DFT results

MgAg2Sn in P4/mmm, In substituting for Sn, 1 in 8 by vdW-DF (remark: doubtful: it includes the strain energy of another functional's geometry) → ΔE_sub -0.13 eV
Ti-Mo-Al compound Ti2MoAl3 in Cmmm, (100)-oriented surface, 4.1 Å film by HSE06 → electronic DOS in a window of about ±0.2 eV centered on the Fermi energy 0.565 states/eV per atom
Rh-Cu-Al compound RhCu2Al3 in P-3m1, (11-20)-oriented surface, 4.2 Å film by HISS → workfunction 4.83 eV
Rh-Pt compound Rh5Pt7 in C2/m, Pt-site Pd (next to 6 Pt and 6 Rh), 1 in 21 by r2SCAN+SOC → electronic DOS in a window of about ±0.4 eV centered on the Fermi energy 1.482 states/eV per atom